Computed values

Task: estimate the r2SCAN meta-GGA result for the point defect V_Cr[0] in C15 HfCr2 (24-atom cell).
Answer: mean density of states in a window of roughly ±0.4 eV centred on EF 0.913 states/eV per atom

Task: estimate the r2SCAN meta-GGA result for Zn2Au10Ga9Sb9 in P3 (far pair).
Answer: mean density of states in a window of roughly ±0.4 eV centred on EF 0.342 states/eV per atom